monoclinic GaSnF5 (C2/c), Au_Sn, 1 of 4 replaced / PBEsol / net spin magnetic moment per cell 1 μ_B / largest local spin magnetic moment μ_spin 0.470 μ_B